r2SCAN+rVV10 predicts that CuSnGeTe3 (space group P21/m, monoclinic) has a N(E_F) of 0.47 per eV per atom.